Calculations on C1 F1 La1 N2 (space group Cmcm) with vdW-DF3-opt1 (remark: doubtful: it includes the strain energy of another functional's geometry) yield a formation energy of -1.86 eV per atom.
Calculations on La2 Mg1 Mo1 O6 (space group R-3) with r2SCAN yield a formation energy of -3.16 eV per atom.
Calculations on Sn3Ge4S3Se4 (space group R3m) with vdW-DF-cx (remark: doubtful: it includes the strain energy of another functional's geometry) yield a formation energy of -0.43 eV per atom.
Calculations on SnPt2Se6 (space group C2/m) with rev-vdW-DF2 yield a formation energy of -0.38 eV per atom.